With DFT-PBEsol, we obtain for Ti-doped polar orthorhombic Hf0.5Zr0.5O2 (Pca2₁) with Ti on 6.25% of cation sites (+3% biaxial strain relative to the polar phase's (001) plane, lowest-energy orientation for this phase, one Hf15Zr15Ti2O64 SQS cell) (remark: not checked against measurements) a shortest pseudocubic lattice parameter of 4.938 Å, a middle pseudocubic lattice parameter of 5.164 Å and a largest of the three pseudocubic cell lengths of 5.391 Å.
Calculations on MoCl5 adsorbed on a full inhibitor layer of bis(dimethylamino)dimethylsilane (bound by SiMe2(NMe2)2 → SiC6H17N2* + ½ H2; 2.0 per nm²), less one molecule per cell, on clean (110) surface of molybdenum (A = 1.54 nm², P = 10 Pa) with transition-state theory on rev-vdW-DF2//r²SCAN+rVV10 (remark: not checked against measurements; its electronic state is in doubt; the inhibitors move aside, over an unknown barrier; with estimated vibrations) yield a log₁₀ of the equilibrium fractional surface coverage of the undissociated molecule at 400 °C, reactions excluded of 0.0.